compound, symmetry, case, method, remark, highest Γ-point phonon frequency [cm-1]
In3Ga5Se5S3, P3m1, -, PET-OMat-S+D3(BJ) (machine-learned potential), without LO-TO splitting, 308
tetragonal IrRh6In, P4/mmm, -, hybrid DFT (HSE06), without LO-TO splitting, 242
Cu5InF8, C2/m, -, PET-MAD-S 1.6 (machine-learned potential), doubtful: it relaxed to a cell whose proportions differ from the given one's by over 8%; without LO-TO splitting, 541
Au7Si, Fm-3m, -, PET-OMat-S (machine-learned potential), without LO-TO splitting, 142
rhombohedral CaCu4P2, R-3m, -, PET-MAD-S 1.6 (machine-learned potential), without LO-TO splitting, 280
tetragonal Al3PAs2, I-4m2, on the lattice of Ga3PAs2, DFT (PBEsol), without LO-TO splitting, 429
tetragonal Na4UO5, I4/m, "+2.25% uniaxial strain along [001], other dimensions held", DFT (r2SCAN), without LO-TO splitting, 676
cubic Mg3HgS4, P-43m, -, PET-OMAD-S (machine-learned potential), without LO-TO splitting, 342
Ba2IrCuAl4, Amm2, -, PET-OMat-S (machine-learned potential), without LO-TO splitting, 323
monoclinic CuBiTe, C2/c, -, DFT (PBEsol), without LO-TO splitting, 195
hexagonal CaPd3Si2, P6/mmm, -, SevenNet-l3i5 (machine-learned potential), without LO-TO splitting, 356
rhombohedral CaBi2S4, R-3m, -, rev-vdW-DF2, without LO-TO splitting, 272
MnSiN2, P63/mmc, -, SevenNet-l3i5 (machine-learned potential), not the ground state; doubtful: it relaxed to a cell whose proportions differ from the given one's by over 8%; without LO-TO splitting, 1137
monoclinic C5H4Br2OS2, C2/c, at 3 GPa, r²SCAN+D3(BJ), without LO-TO splitting, 3221
triclinic C2H2BClF3N, P-1, at 1 GPa, rVV10, without LO-TO splitting, 3076
hexagonal Nb2Cu3Al, P6_3/mmc, -, MACE-MPA-0 (machine-learned potential), without LO-TO splitting, 367
rhombohedral SiBiSe3, R-3, -, PET-OMAD-S+D3(BJ) (machine-learned potential), without LO-TO splitting, 533
tetragonal CuBeSe2, I-42d, -, PET-OMat-S (machine-learned potential), without LO-TO splitting, 461
tetragonal BAl4As4Sb, I-4m2, -, DFT (PBEsol), without LO-TO splitting, 552
rhombohedral Mg2ScNi9, R-3m, -, PET-OMat-S (machine-learned potential), without LO-TO splitting, 363
TiTcPtAl, F-43m, -, PET-OMat-S (machine-learned potential), without LO-TO splitting, 300
tetragonal LiZn2AlO4, I-42m, -, DFT (PBEsol), without LO-TO splitting, 699
tetragonal K5AgO2Te, P4/mmm, -, DFT (PBEsol), without LO-TO splitting, 535
tetragonal Ag8Co, I4/mmm, -, DFT (PBEsol), not the ground state; without LO-TO splitting, 173